## intermetallic Nb3Co4Zn (R-3m)
DFT-LDA results
calculated band gap: 0.0 eV

## intermetallic ZnAgIn2Al6 (Amm2)
PET-MAD-S 1.6 (machine-learned potential) results
heat of formation: 0.1 eV atom⁻¹

## YH2S2Cl (P21/m)
r2SCAN meta-GGA results
static relative permittivity: 7

## intermetallic Cr2FeIr9 (P-3m1)
MACE-MPA-0 (machine-learned potential) results
bulk elastic modulus: 343 GPa

## YPdAg4 (R3m)
r²SCAN+SOC results
cell volume per atom: 19 Å³/atom

## gupeiite (triiron silicide), -2.4% uniaxial strain along [001], other dimensions held
LDA+SOC results
magnetization M: 1.1 μB per atom
measured: unstrained Fe3Si (D0_3, Fm-3m): saturation moment per atom 1.15 μB (polycrystal, 300 K, MPMS magnetometry)

## Hf2BTe (R-3m)
DFT (PBEsol) results
bulk elastic modulus: 129 GPa

## La2PdCuGe2 (P-6m2), at 6 GPa
HSE06 hybrid DFT results
mean density of states in a window of roughly ±0.2 eV centred on EF: 0.443 states/eV per atom

## magnesium hafnium carbide (MgHf2C) (P63/mmc)
DFT (PBEsol) results
remark: without LO-TO splitting
highest Γ-point phonon frequency: 609 cm^-1

## CuInSiS4 (I-4)
MACE-MPA-0 (machine-learned potential) results
heat of formation: -0.6 eV atom⁻¹

## Ag8SF6 (R-3), +0.5% biaxial strain in the (10-10) plane
DFT (PBEsol) results
remark: without LO-TO splitting
highest Γ-point phonon frequency: 368 cm^-1

## InAl2NP2 (Imm2)
MVS results
remark: doubtful
hole conductivity effective mass (directional harmonic mean): 0.553 mₑ